| crystal | symmetry | system | theory | result |
|---|---|---|---|---|
| ordered Sr2.5Ca0.5Zn2(110) surface | P4/mmm | slab thickness = 5.4 Å | hybrid DFT (HSE06) | work function φ 2.63 eV |
| intermetallic CaMgCu | P-62m | - | hybrid DFT (HSE06) | calculated band gap E_g 0.00 eV |